Relaxed structures from a DFT study of an adlayer of NiCp on Al-terminated Ni2Al3(10-11)

They can include metastable forms and reference structures, such as a clean host or a free molecule. Learned potentials proposed many of the starting structures, and made any amorphous part.

A slab (Al96C15H15Ni51), relaxed in rev-vdW-DF2 with the first 80 atoms held:
177
Lattice="14.4624 0 0 -5.5086 13.3723 0 0 0 27.5" pbc="T T F"
Al 3.022 0.398 6
Al 11.372 2.069 6
Al 5.26 3.741 6
Al -0.852 5.412 6
Al 7.498 7.084 6
Al 1.386 8.755 6
Al 9.737 10.427 6
Al 3.625 12.099 6
Al 5.679 1.039 6.108
Al 8.526 1.554 6.054
Al -0.432 2.711 6.108
Al 2.414 3.226 6.054
Al 7.918 4.382 6.108
Al 10.764 4.897 6.054
Al 1.806 6.054 6.108
Al 4.652 6.569 6.054
Al 10.156 7.725 6.108
Al -1.46 8.24 6.054
Al 4.044 9.397 6.108
Al 6.891 9.912 6.054
Al -2.068 11.068 6.108
Al 0.779 11.583 6.054
Al 6.283 12.74 6.108
Al -5.333 13.255 6.054
Ni 1.365 1.507 7.418
Ni 9.716 3.178 7.418
Ni 3.604 4.85 7.418
Ni -2.508 6.521 7.418
Ni 5.842 8.193 7.418
Ni -0.27 9.864 7.418
Ni 8.081 11.536 7.418
Ni 1.969 13.207 7.418
Ni 10.133 0.478 7.528
Ni 4.022 2.149 7.528
Ni 12.372 3.821 7.528
Ni 6.26 5.492 7.528
Ni 0.148 7.164 7.528
Ni 8.498 8.835 7.528
Ni 2.386 10.507 7.528
Ni -3.725 12.178 7.528
Al 5.819 0.945 8.839
Al -0.292 2.617 8.839
Al 8.058 4.288 8.839
Al 1.946 5.96 8.839
Al 10.296 7.631 8.839
Al 4.184 9.303 8.839
Al -1.928 10.974 8.839
Al 6.423 12.646 8.839
Al 2.973 0.43 8.892
Al 8.477 1.587 8.946
Al 11.324 2.102 8.892
Al 2.365 3.258 8.946
Al 5.212 3.773 8.892
Al 10.716 4.929 8.946
Al -0.9 5.445 8.892
Al 4.604 6.601 8.946
Al 7.45 7.116 8.892
Al -1.508 8.273 8.946
Al 1.338 8.788 8.892
Al 6.843 9.944 8.946
Al 9.689 10.459 8.892
Al 0.73 11.616 8.946
Al 3.577 12.131 8.892
Al -5.381 13.287 8.946
Ni 10.275 0.383 10.257
Ni 4.163 2.054 10.257
Ni 12.514 3.726 10.257
Ni 6.402 5.397 10.257
Ni 0.29 7.069 10.257
Ni 8.64 8.74 10.257
Ni 2.529 10.412 10.257
Ni -3.583 12.083 10.257
Ni 12.932 1.025 10.366
Ni 6.82 2.696 10.366
Ni 0.708 4.368 10.366
Ni 9.058 6.04 10.366
Ni 2.946 7.711 10.366
Ni -3.166 9.383 10.366
Ni 5.185 11.054 10.366
Ni -0.927 12.726 10.366
Al 2.502 3.175 11.645
Al 10.849 4.84 11.644
Al 6.975 9.853 11.646
Al 0.858 11.528 11.644
Al -5.25 13.196 11.644
Al 5.794 0.96 11.713
Al 8.618 1.492 11.664
Al -0.314 2.629 11.711
Al 8.026 4.31 11.722
Al 1.907 5.985 11.727
Al 4.742 6.506 11.662
Al 10.273 7.652 11.714
Al -1.37 8.182 11.668
Al 4.157 9.322 11.711
Al -1.952 10.99 11.713
Al 6.39 12.67 11.73
Al 2.936 0.457 11.768
Al 11.295 2.122 11.797
Al 5.18 3.794 11.793
Al -0.935 5.467 11.789
Al 7.415 7.139 11.782
Al 1.302 8.814 11.796
Al 9.653 10.482 11.779
Al 3.541 12.153 11.79
Ni 9.222 5.93 13.146
Ni 13.12 0.909 13.189
Ni 6.994 2.58 13.189
Ni 0.866 4.243 13.167
Ni -2.591 6.575 13.249
Ni 3.122 7.607 13.191
Ni 5.755 8.249 13.229
Ni -3.001 9.261 13.217
Ni 5.349 10.941 13.164
Ni -0.763 12.624 13.175
Ni 1.296 1.565 13.27
Ni 9.645 3.24 13.265
Ni 3.521 4.907 13.256
Ni -0.357 9.934 13.264
Ni 8.003 11.572 13.296
Ni 1.877 13.249 13.251
Al 2.659 3.09 14.439
Al 11.001 4.751 14.443
Al 7.09 9.724 14.445
Al 1.024 11.419 14.438
Al -5.051 13.074 14.42
Al 3.061 0.416 14.475
Al 5.652 1.077 14.49
Al 8.708 1.422 14.482
Al 11.365 2.029 14.529
Al -0.494 2.755 14.484
Al 5.304 3.775 14.525
Al 7.934 4.39 14.494
Al -0.818 5.439 14.517
Al 1.805 6.043 14.494
Al 4.841 6.455 14.487
Al 7.484 7.039 14.502
Al 10.101 7.709 14.494
Al -1.266 8.111 14.49
Al 1.378 8.714 14.529
Al 4.008 9.435 14.497
Al 9.734 10.374 14.5
Al -2.133 11.124 14.471
Al 3.658 12.12 14.519
Al 6.273 12.743 14.492
Ni 10.254 0.397 16.001
Ni 6.386 5.417 16.002
Ni 0.279 7.074 16.003
H 8.157 1.599 17.643
C 9.102 1.06 17.661
C 10.409 1.644 17.72
H 10.639 2.708 17.71
H 4.08 5.188 17.732
C 5.161 5.314 17.738
H -1.484 5.536 17.727
C -0.691 6.281 17.726
C 7.267 6.271 17.748
C 5.868 6.558 17.721
H 5.422 7.551 17.706
C -0.87 7.701 17.677
H -1.823 8.227 17.665
C 0.425 8.31 17.731
H 0.629 9.378 17.728
H 2.937 12.281 17.724
C 3.745 13.01 17.722
C 11.362 0.585 17.814
H 5.896 3.195 17.812
C 6.122 4.258 17.776
H 8.371 4.316 17.845
C 7.425 4.85 17.778
C 0.71 6.015 17.806
H 8.07 7.005 17.767
C 1.399 7.269 17.81
C 5.14 12.718 17.815
H 12.442 0.703 17.874
H 1.167 5.03 17.867
H 2.477 7.411 17.866
H 5.581 11.726 17.882

A slab (Al96C20H20Ni52), relaxed in rev-vdW-DF2 with the first 80 atoms held:
188
Lattice="14.4624 0 0 -5.5086 13.3723 0 0 0 27.5" pbc="T T F"
Al 3.022 0.398 6
Al 11.372 2.069 6
Al 5.26 3.741 6
Al -0.852 5.412 6
Al 7.498 7.084 6
Al 1.386 8.755 6
Al 9.737 10.427 6
Al 3.625 12.099 6
Al 5.679 1.039 6.108
Al 8.526 1.554 6.054
Al -0.432 2.711 6.108
Al 2.414 3.226 6.054
Al 7.918 4.382 6.108
Al 10.764 4.897 6.054
Al 1.806 6.054 6.108
Al 4.652 6.569 6.054
Al 10.156 7.725 6.108
Al -1.46 8.24 6.054
Al 4.044 9.397 6.108
Al 6.891 9.912 6.054
Al -2.068 11.068 6.108
Al 0.779 11.583 6.054
Al 6.283 12.74 6.108
Al -5.333 13.255 6.054
Ni 1.365 1.507 7.418
Ni 9.716 3.178 7.418
Ni 3.604 4.85 7.418
Ni -2.508 6.521 7.418
Ni 5.842 8.193 7.418
Ni -0.27 9.864 7.418
Ni 8.081 11.536 7.418
Ni 1.969 13.207 7.418
Ni 10.133 0.478 7.528
Ni 4.022 2.149 7.528
Ni 12.372 3.821 7.528
Ni 6.26 5.492 7.528
Ni 0.148 7.164 7.528
Ni 8.498 8.835 7.528
Ni 2.386 10.507 7.528
Ni -3.725 12.178 7.528
Al 5.819 0.945 8.839
Al -0.292 2.617 8.839
Al 8.058 4.288 8.839
Al 1.946 5.96 8.839
Al 10.296 7.631 8.839
Al 4.184 9.303 8.839
Al -1.928 10.974 8.839
Al 6.423 12.646 8.839
Al 2.973 0.43 8.892
Al 8.477 1.587 8.946
Al 11.324 2.102 8.892
Al 2.365 3.258 8.946
Al 5.212 3.773 8.892
Al 10.716 4.929 8.946
Al -0.9 5.445 8.892
Al 4.604 6.601 8.946
Al 7.45 7.116 8.892
Al -1.508 8.273 8.946
Al 1.338 8.788 8.892
Al 6.843 9.944 8.946
Al 9.689 10.459 8.892
Al 0.73 11.616 8.946
Al 3.577 12.131 8.892
Al -5.381 13.287 8.946
Ni 10.275 0.383 10.257
Ni 4.163 2.054 10.257
Ni 12.514 3.726 10.257
Ni 6.402 5.397 10.257
Ni 0.29 7.069 10.257
Ni 8.64 8.74 10.257
Ni 2.529 10.412 10.257
Ni -3.583 12.083 10.257
Ni 12.932 1.025 10.366
Ni 6.82 2.696 10.366
Ni 0.708 4.368 10.366
Ni 9.058 6.04 10.366
Ni 2.946 7.711 10.366
Ni -3.166 9.383 10.366
Ni 5.185 11.054 10.366
Ni -0.927 12.726 10.366
Al 2.499 3.171 11.644
Al 10.847 4.839 11.643
Al 6.976 9.858 11.644
Al 0.861 11.525 11.644
Al 5.797 0.961 11.709
Al 8.619 1.495 11.664
Al -0.316 2.631 11.709
Al 8.023 4.311 11.725
Al 1.913 5.982 11.724
Al 4.743 6.506 11.664
Al 10.274 7.648 11.709
Al -1.367 8.181 11.664
Al 4.161 9.318 11.709
Al -1.963 10.998 11.726
Al 6.389 12.669 11.724
Al -5.242 13.192 11.664
Al 2.939 0.455 11.786
Al 11.292 2.124 11.796
Al 5.179 3.793 11.796
Al -0.937 5.467 11.785
Al 7.416 7.141 11.785
Al 1.307 8.81 11.796
Al 9.655 10.48 11.795
Al 3.54 12.154 11.785
Ni 13.109 0.917 13.192
Ni 1.288 1.569 13.241
Ni 6.987 2.572 13.192
Ni 0.865 4.253 13.153
Ni 9.226 5.938 13.151
Ni -2.596 6.569 13.24
Ni 3.124 7.603 13.193
Ni 5.765 8.255 13.241
Ni -2.998 9.258 13.192
Ni 5.341 10.939 13.153
Ni -0.76 12.624 13.152
Ni 1.88 13.255 13.24
Ni 9.641 3.242 13.263
Ni 3.518 4.895 13.266
Ni -0.344 9.928 13.263
Ni 7.994 11.581 13.265
Al 2.639 3.063 14.441
Al 11 4.751 14.442
Al 7.115 9.75 14.441
Al 1.014 11.437 14.443
Al 3.014 0.359 14.51
Al 5.628 1.057 14.491
Al 8.711 1.42 14.479
Al 11.366 2.03 14.531
Al -0.467 2.75 14.489
Al 5.297 3.762 14.53
Al 7.928 4.392 14.491
Al -0.822 5.434 14.509
Al 1.799 6.042 14.488
Al 4.846 6.45 14.48
Al 7.492 7.047 14.508
Al 10.107 7.742 14.491
Al -1.275 8.107 14.48
Al 1.38 8.716 14.53
Al 4.01 9.435 14.49
Al 9.773 10.447 14.528
Al -2.058 11.077 14.492
Al 3.654 12.12 14.509
Al 6.276 12.729 14.488
Al -5.14 13.136 14.479
Ni 10.252 0.394 16
Ni 6.39 5.413 15.999
Ni 0.267 7.08 16
Ni -3.599 12.096 15.999
H -0.05 0.155 17.622
H 4.42 6.817 17.633
C 8.991 0.48 17.713
H 7.906 0.553 17.693
H 2.528 0.983 17.716
C 9.911 1.576 17.737
H 9.652 2.633 17.727
H 4.462 4.101 17.726
C 5.33 4.757 17.726
C -0.179 5.94 17.749
C 5.309 6.188 17.657
C 6.662 6.651 17.713
C -0.98 7.123 17.724
H -2.068 7.156 17.711
H 6.983 7.691 17.701
C -0.101 8.252 17.737
H -0.399 9.299 17.73
H 8.897 10.811 17.703
C -4.686 11.452 17.714
C 4.239 12.64 17.742
C -4.681 12.883 17.651
C -3.32 13.322 17.72
C 11.235 1.042 17.781
H 12.154 1.623 17.82
C 6.692 4.341 17.821
H -0.549 4.917 17.766
C 7.515 5.51 17.812
H 2.05 5.668 17.835
C 1.195 6.338 17.774
C 1.242 7.768 17.77
H 2.139 8.382 17.802
C -3.332 11.011 17.819
H 3.831 11.632 17.756
C -2.489 12.165 17.823
H 6.456 12.286 17.848
C 5.626 12.987 17.782
H 7.038 3.312 17.893
H 8.601 5.532 17.875
H -3.006 9.975 17.889
H -1.403 12.168 17.896

A slab (Al96C20H20Ni52), relaxed in rev-vdW-DF2 with the first 80 atoms held:
188
Lattice="14.4624 0 0 -5.5086 13.3723 0 0 0 27.5" pbc="T T F"
Al 3.022 0.398 6
Al 11.372 2.069 6
Al 5.26 3.741 6
Al -0.852 5.412 6
Al 7.498 7.084 6
Al 1.386 8.755 6
Al 9.737 10.427 6
Al 3.625 12.099 6
Al 5.679 1.039 6.108
Al 8.526 1.554 6.054
Al -0.432 2.711 6.108
Al 2.414 3.226 6.054
Al 7.918 4.382 6.108
Al 10.764 4.897 6.054
Al 1.806 6.054 6.108
Al 4.652 6.569 6.054
Al 10.156 7.725 6.108
Al -1.46 8.24 6.054
Al 4.044 9.397 6.108
Al 6.891 9.912 6.054
Al -2.068 11.068 6.108
Al 0.779 11.583 6.054
Al 6.283 12.74 6.108
Al -5.333 13.255 6.054
Ni 1.365 1.507 7.418
Ni 9.716 3.178 7.418
Ni 3.604 4.85 7.418
Ni -2.508 6.521 7.418
Ni 5.842 8.193 7.418
Ni -0.27 9.864 7.418
Ni 8.081 11.536 7.418
Ni 1.969 13.207 7.418
Ni 10.133 0.478 7.528
Ni 4.022 2.149 7.528
Ni 12.372 3.821 7.528
Ni 6.26 5.492 7.528
Ni 0.148 7.164 7.528
Ni 8.498 8.835 7.528
Ni 2.386 10.507 7.528
Ni -3.725 12.178 7.528
Al 5.819 0.945 8.839
Al -0.292 2.617 8.839
Al 8.058 4.288 8.839
Al 1.946 5.96 8.839
Al 10.296 7.631 8.839
Al 4.184 9.303 8.839
Al -1.928 10.974 8.839
Al 6.423 12.646 8.839
Al 2.973 0.43 8.892
Al 8.477 1.587 8.946
Al 11.324 2.102 8.892
Al 2.365 3.258 8.946
Al 5.212 3.773 8.892
Al 10.716 4.929 8.946
Al -0.9 5.445 8.892
Al 4.604 6.601 8.946
Al 7.45 7.116 8.892
Al -1.508 8.273 8.946
Al 1.338 8.788 8.892
Al 6.843 9.944 8.946
Al 9.689 10.459 8.892
Al 0.73 11.616 8.946
Al 3.577 12.131 8.892
Al -5.381 13.287 8.946
Ni 10.275 0.383 10.257
Ni 4.163 2.054 10.257
Ni 12.514 3.726 10.257
Ni 6.402 5.397 10.257
Ni 0.29 7.069 10.257
Ni 8.64 8.74 10.257
Ni 2.529 10.412 10.257
Ni -3.583 12.083 10.257
Ni 12.932 1.025 10.366
Ni 6.82 2.696 10.366
Ni 0.708 4.368 10.366
Ni 9.058 6.04 10.366
Ni 2.946 7.711 10.366
Ni -3.166 9.383 10.366
Ni 5.185 11.054 10.366
Ni -0.927 12.726 10.366
Al 8.612 1.5 11.644
Al 2.496 3.167 11.644
Al -1.374 8.186 11.644
Al 6.973 9.854 11.644
Al 5.796 0.96 11.71
Al -0.327 2.639 11.724
Al 8.024 4.311 11.724
Al 10.855 4.834 11.664
Al 1.924 5.976 11.709
Al 4.745 6.509 11.665
Al 10.274 7.646 11.709
Al 4.151 9.325 11.724
Al -1.962 10.998 11.725
Al 0.869 11.52 11.664
Al 6.4 12.662 11.71
Al -5.24 13.195 11.664
Al 2.941 0.453 11.795
Al 11.291 2.122 11.798
Al 5.176 3.796 11.785
Al -0.935 5.47 11.785
Al 7.419 7.139 11.798
Al 1.306 8.808 11.797
Al 9.652 10.482 11.786
Al 3.542 12.156 11.785
Ni 13.099 0.902 13.193
Ni 6.977 2.581 13.152
Ni 0.873 4.267 13.152
Ni 3.517 4.898 13.241
Ni 9.237 5.933 13.192
Ni -2.586 6.585 13.241
Ni 3.114 7.587 13.193
Ni -3.009 9.267 13.151
Ni 5.351 10.953 13.155
Ni 7.993 11.584 13.241
Ni -0.749 12.618 13.193
Ni 1.891 13.271 13.24
Ni 1.291 1.57 13.266
Ni 9.629 3.223 13.264
Ni 5.768 8.255 13.266
Ni -0.357 9.909 13.262
Al 8.751 1.392 14.442
Al 2.648 3.081 14.441
Al -1.236 8.08 14.443
Al 7.128 9.765 14.44
Al 3.015 0.357 14.529
Al 5.645 1.077 14.492
Al 11.407 2.092 14.534
Al -0.425 2.722 14.49
Al 5.29 3.76 14.507
Al 7.912 4.37 14.488
Al 10.957 4.778 14.479
Al -0.86 5.378 14.508
Al 1.757 6.07 14.49
Al 4.837 6.434 14.482
Al 7.492 7.042 14.535
Al 10.119 7.767 14.49
Al 1.42 8.776 14.533
Al 4.051 9.407 14.489
Al 9.769 10.45 14.51
Al -2.073 11.056 14.491
Al 0.972 11.464 14.48
Al 3.616 12.063 14.508
Al 6.234 12.759 14.49
Al -5.15 13.121 14.481
Ni 12.495 3.746 16.003
Ni 6.383 5.401 16.002
Ni 2.509 10.429 16.001
Ni -3.605 12.088 16.001
H 0.052 0.246 17.658
H 2.679 0.926 17.729
H 10.232 3.267 17.737
C 11.289 3.527 17.743
H 4.88 3.581 17.708
C 5.55 4.438 17.713
C -1.206 4.745 17.729
C 11.831 4.85 17.697
H -0.503 5.574 17.734
C 5.157 5.814 17.691
H 11.262 5.778 17.67
H 4.133 6.184 17.68
H 0.236 10.018 17.739
C 1.302 10.239 17.744
H 8.84 10.915 17.724
C 3.317 11.378 17.735
C -4.704 11.499 17.73
C 1.897 11.54 17.71
H 4.051 12.18 17.745
H 1.366 12.491 17.69
C -4.616 12.927 17.674
C -3.23 13.286 17.724
C 12.377 2.605 17.803
C -0.868 3.356 17.792
H 7.579 3.484 17.835
C 6.977 4.389 17.785
C 7.466 5.733 17.811
C 6.343 6.613 17.753
H 6.387 7.7 17.761
H 2.222 8.194 17.833
C 2.352 9.273 17.79
H 4.587 9.527 17.845
C 3.598 9.976 17.782
C -3.377 10.978 17.812
C -2.467 12.081 17.808
H 12.288 1.522 17.855
H 0.138 2.949 17.86
H 8.509 6.037 17.867
H -3.111 9.924 17.866
H -1.383 12.019 17.873

A slab (Al96C20H20Ni52), relaxed in rev-vdW-DF2 with the first 80 atoms held:
188
Lattice="14.4624 0 0 -5.5086 13.3723 0 0 0 27.5" pbc="T T F"
Al 3.022 0.398 6
Al 11.372 2.069 6
Al 5.26 3.741 6
Al -0.852 5.412 6
Al 7.498 7.084 6
Al 1.386 8.755 6
Al 9.737 10.427 6
Al 3.625 12.099 6
Al 5.679 1.039 6.108
Al 8.526 1.554 6.054
Al -0.432 2.711 6.108
Al 2.414 3.226 6.054
Al 7.918 4.382 6.108
Al 10.764 4.897 6.054
Al 1.806 6.054 6.108
Al 4.652 6.569 6.054
Al 10.156 7.725 6.108
Al -1.46 8.24 6.054
Al 4.044 9.397 6.108
Al 6.891 9.912 6.054
Al -2.068 11.068 6.108
Al 0.779 11.583 6.054
Al 6.283 12.74 6.108
Al -5.333 13.255 6.054
Ni 1.365 1.507 7.418
Ni 9.716 3.178 7.418
Ni 3.604 4.85 7.418
Ni -2.508 6.521 7.418
Ni 5.842 8.193 7.418
Ni -0.27 9.864 7.418
Ni 8.081 11.536 7.418
Ni 1.969 13.207 7.418
Ni 10.133 0.478 7.528
Ni 4.022 2.149 7.528
Ni 12.372 3.821 7.528
Ni 6.26 5.492 7.528
Ni 0.148 7.164 7.528
Ni 8.498 8.835 7.528
Ni 2.386 10.507 7.528
Ni -3.725 12.178 7.528
Al 5.819 0.945 8.839
Al -0.292 2.617 8.839
Al 8.058 4.288 8.839
Al 1.946 5.96 8.839
Al 10.296 7.631 8.839
Al 4.184 9.303 8.839
Al -1.928 10.974 8.839
Al 6.423 12.646 8.839
Al 2.973 0.43 8.892
Al 8.477 1.587 8.946
Al 11.324 2.102 8.892
Al 2.365 3.258 8.946
Al 5.212 3.773 8.892
Al 10.716 4.929 8.946
Al -0.9 5.445 8.892
Al 4.604 6.601 8.946
Al 7.45 7.116 8.892
Al -1.508 8.273 8.946
Al 1.338 8.788 8.892
Al 6.843 9.944 8.946
Al 9.689 10.459 8.892
Al 0.73 11.616 8.946
Al 3.577 12.131 8.892
Al -5.381 13.287 8.946
Ni 10.275 0.383 10.257
Ni 4.163 2.054 10.257
Ni 12.514 3.726 10.257
Ni 6.402 5.397 10.257
Ni 0.29 7.069 10.257
Ni 8.64 8.74 10.257
Ni 2.529 10.412 10.257
Ni -3.583 12.083 10.257
Ni 12.932 1.025 10.366
Ni 6.82 2.696 10.366
Ni 0.708 4.368 10.366
Ni 9.058 6.04 10.366
Ni 2.946 7.711 10.366
Ni -3.166 9.383 10.366
Ni 5.185 11.054 10.366
Ni -0.927 12.726 10.366
Al 8.611 1.499 11.643
Al 2.496 3.167 11.645
Al -1.374 8.187 11.644
Al 6.973 9.854 11.644
Al 5.796 0.96 11.709
Al -0.327 2.64 11.725
Al 8.024 4.311 11.724
Al 10.854 4.834 11.662
Al 1.924 5.975 11.709
Al 4.746 6.508 11.665
Al 10.274 7.646 11.707
Al 4.152 9.325 11.723
Al -1.962 10.998 11.725
Al 0.869 11.52 11.665
Al 6.4 12.662 11.709
Al -5.241 13.195 11.664
Al 2.941 0.454 11.794
Al 11.291 2.122 11.797
Al 5.176 3.795 11.786
Al -0.936 5.47 11.784
Al 7.419 7.139 11.796
Al 1.305 8.808 11.796
Al 9.653 10.482 11.787
Al 3.542 12.155 11.785
Ni 13.099 0.902 13.192
Ni 6.978 2.579 13.151
Ni 0.873 4.267 13.153
Ni 3.517 4.898 13.242
Ni 9.236 5.933 13.19
Ni -2.586 6.586 13.24
Ni 3.114 7.587 13.191
Ni -3.009 9.267 13.15
Ni 5.351 10.952 13.154
Ni 7.992 11.584 13.24
Ni -0.749 12.618 13.194
Ni 1.891 13.27 13.241
Ni 1.29 1.57 13.267
Ni 9.629 3.222 13.262
Ni 5.768 8.254 13.265
Ni -0.357 9.91 13.263
Al 8.752 1.391 14.442
Al 2.647 3.081 14.443
Al -1.237 8.081 14.443
Al 7.129 9.764 14.44
Al 3.015 0.357 14.526
Al 5.644 1.079 14.49
Al 11.407 2.091 14.534
Al -0.426 2.723 14.492
Al 5.291 3.76 14.508
Al 7.913 4.368 14.488
Al 10.958 4.778 14.473
Al -0.859 5.379 14.506
Al 1.758 6.07 14.489
Al 4.836 6.434 14.483
Al 7.491 7.04 14.531
Al 10.118 7.767 14.488
Al 1.42 8.775 14.53
Al 4.052 9.406 14.486
Al 9.769 10.45 14.512
Al -2.074 11.055 14.492
Al 0.973 11.463 14.482
Al 3.616 12.061 14.509
Al 6.233 12.759 14.49
Al -5.151 13.122 14.479
Ni 12.492 3.75 16
Ni 6.386 5.399 16
Ni 2.512 10.424 16
Ni -3.607 12.092 15.998
H 0.179 0.415 17.626
H 11.207 5.787 17.621
H 2.852 0.878 17.704
H 10.211 3.261 17.707
C 11.263 3.538 17.726
H 4.633 3.824 17.703
C 5.419 4.576 17.712
C -1.248 4.784 17.722
C 11.787 4.868 17.668
H -0.558 5.624 17.726
C 5.226 5.995 17.68
H 4.266 6.507 17.673
C 6.514 6.616 17.744
H 0.263 9.919 17.742
C 1.321 10.175 17.745
H 8.747 11.108 17.722
C 3.298 11.378 17.74
C 1.873 11.495 17.723
C -4.753 11.615 17.73
H 1.312 12.428 17.721
C -4.549 13.03 17.657
C -3.139 13.275 17.708
C 12.364 2.633 17.815
H 7.291 3.344 17.837
C -0.892 3.402 17.811
C 6.823 4.325 17.791
C 7.499 5.585 17.812
H 6.711 7.686 17.753
H 2.306 8.161 17.805
C 2.403 9.244 17.776
H 4.628 9.568 17.821
C 3.625 9.986 17.769
C -3.475 10.988 17.822
C -2.477 12.012 17.808
H 4.008 12.202 17.755
H 12.29 1.549 17.881
H 0.12 3.011 17.897
H 8.574 5.735 17.872
H -3.294 9.917 17.888
H -1.403 11.863 17.881

A slab (Al96C20H20Ni52), relaxed in rev-vdW-DF2 with the first 80 atoms held:
188
Lattice="14.4624 0 0 -5.5086 13.3723 0 0 0 27.5" pbc="T T F"
Al 3.022 0.398 6
Al 11.372 2.069 6
Al 5.26 3.741 6
Al -0.852 5.412 6
Al 7.498 7.084 6
Al 1.386 8.755 6
Al 9.737 10.427 6
Al 3.625 12.099 6
Al 5.679 1.039 6.108
Al 8.526 1.554 6.054
Al -0.432 2.711 6.108
Al 2.414 3.226 6.054
Al 7.918 4.382 6.108
Al 10.764 4.897 6.054
Al 1.806 6.054 6.108
Al 4.652 6.569 6.054
Al 10.156 7.725 6.108
Al -1.46 8.24 6.054
Al 4.044 9.397 6.108
Al 6.891 9.912 6.054
Al -2.068 11.068 6.108
Al 0.779 11.583 6.054
Al 6.283 12.74 6.108
Al -5.333 13.255 6.054
Ni 1.365 1.507 7.418
Ni 9.716 3.178 7.418
Ni 3.604 4.85 7.418
Ni -2.508 6.521 7.418
Ni 5.842 8.193 7.418
Ni -0.27 9.864 7.418
Ni 8.081 11.536 7.418
Ni 1.969 13.207 7.418
Ni 10.133 0.478 7.528
Ni 4.022 2.149 7.528
Ni 12.372 3.821 7.528
Ni 6.26 5.492 7.528
Ni 0.148 7.164 7.528
Ni 8.498 8.835 7.528
Ni 2.386 10.507 7.528
Ni -3.725 12.178 7.528
Al 5.819 0.945 8.839
Al -0.292 2.617 8.839
Al 8.058 4.288 8.839
Al 1.946 5.96 8.839
Al 10.296 7.631 8.839
Al 4.184 9.303 8.839
Al -1.928 10.974 8.839
Al 6.423 12.646 8.839
Al 2.973 0.43 8.892
Al 8.477 1.587 8.946
Al 11.324 2.102 8.892
Al 2.365 3.258 8.946
Al 5.212 3.773 8.892
Al 10.716 4.929 8.946
Al -0.9 5.445 8.892
Al 4.604 6.601 8.946
Al 7.45 7.116 8.892
Al -1.508 8.273 8.946
Al 1.338 8.788 8.892
Al 6.843 9.944 8.946
Al 9.689 10.459 8.892
Al 0.73 11.616 8.946
Al 3.577 12.131 8.892
Al -5.381 13.287 8.946
Ni 10.275 0.383 10.257
Ni 4.163 2.054 10.257
Ni 12.514 3.726 10.257
Ni 6.402 5.397 10.257
Ni 0.29 7.069 10.257
Ni 8.64 8.74 10.257
Ni 2.529 10.412 10.257
Ni -3.583 12.083 10.257
Ni 12.932 1.025 10.366
Ni 6.82 2.696 10.366
Ni 0.708 4.368 10.366
Ni 9.058 6.04 10.366
Ni 2.946 7.711 10.366
Ni -3.166 9.383 10.366
Ni 5.185 11.054 10.366
Ni -0.927 12.726 10.366
Al 8.612 1.5 11.644
Al 2.497 3.168 11.643
Al -1.374 8.186 11.644
Al 6.973 9.854 11.644
Al 5.797 0.96 11.709
Al -0.326 2.639 11.724
Al 8.024 4.311 11.725
Al 10.855 4.834 11.665
Al 1.923 5.976 11.709
Al 4.745 6.508 11.664
Al 10.273 7.646 11.71
Al 4.15 9.325 11.725
Al -1.961 10.998 11.724
Al 0.869 11.52 11.664
Al 6.4 12.662 11.709
Al -5.241 13.195 11.664
Al 2.941 0.454 11.794
Al 11.291 2.122 11.797
Al 5.176 3.795 11.787
Al -0.935 5.47 11.784
Al 7.418 7.139 11.795
Al 1.305 8.808 11.796
Al 9.653 10.482 11.787
Al 3.542 12.155 11.786
Ni 13.099 0.901 13.192
Ni 6.978 2.581 13.151
Ni 0.875 4.267 13.152
Ni 3.516 4.897 13.239
Ni 9.236 5.932 13.195
Ni -2.585 6.584 13.242
Ni 3.114 7.587 13.191
Ni -3.009 9.268 13.152
Ni 5.351 10.953 13.154
Ni 7.992 11.584 13.239
Ni -0.749 12.618 13.194
Ni 1.892 13.27 13.242
Ni 1.291 1.571 13.263
Ni 9.63 3.224 13.266
Ni 5.768 8.256 13.265
Ni -0.357 9.91 13.264
Al 8.751 1.392 14.442
Al 2.65 3.08 14.442
Al -1.237 8.08 14.442
Al 7.127 9.766 14.443
Al 3.015 0.358 14.527
Al 5.645 1.079 14.489
Al 11.408 2.091 14.534
Al -0.425 2.721 14.487
Al 5.291 3.761 14.512
Al 7.911 4.369 14.49
Al 10.96 4.778 14.481
Al -0.858 5.378 14.507
Al 1.759 6.071 14.492
Al 4.837 6.434 14.479
Al 7.492 7.043 14.529
Al 10.122 7.765 14.49
Al 1.421 8.775 14.53
Al 4.052 9.407 14.489
Al 9.767 10.449 14.513
Al -2.075 11.057 14.49
Al 0.973 11.463 14.48
Al 3.617 12.061 14.51
Al 6.233 12.759 14.491
Al -5.149 13.121 14.478
Ni 12.504 3.742 16.001
Ni 6.377 5.404 16.001
Ni 2.511 10.424 16.001
Ni -3.608 12.097 16.001
H 0.935 0.865 17.698
H 10.442 2.704 17.749
C 11.392 3.235 17.745
C 11.567 4.655 17.677
C -1.49 4.928 17.712
H 4.101 4.923 17.716
C 5.16 5.173 17.733
H 10.777 5.403 17.66
H -1.029 5.913 17.704
C 7.139 6.375 17.742
C 5.714 6.492 17.704
H 5.152 7.424 17.686
H 0.381 9.475 17.715
C 1.355 9.96 17.729
C 1.6 11.369 17.675
C 3.016 11.572 17.727
H 8.538 11.883 17.717
C -4.843 12.002 17.732
H 0.845 12.154 17.654
H 3.526 12.533 17.733
C -2.732 12.953 17.75
C -4.131 13.243 17.715
H 3.58 0.313 17.772
C 12.684 2.634 17.818
H 6.148 3.158 17.822
C -0.802 3.679 17.796
C 6.241 4.242 17.787
C 7.464 4.983 17.791
H 7.847 7.201 17.763
C 2.615 9.294 17.811
H 10.355 9.88 17.808
C 3.642 10.29 17.808
C -3.884 10.944 17.776
C -2.579 11.531 17.784
H 12.884 1.566 17.88
H 0.278 3.552 17.851
H 8.464 4.562 17.863
H 2.759 8.218 17.866
H 4.712 10.109 17.877
H -1.638 10.991 17.855
